TaMo₂B₂ [No. 127]; revTPSS; density of states within about 0.4 eV of the Fermi energy: 0.458 states/eV per atom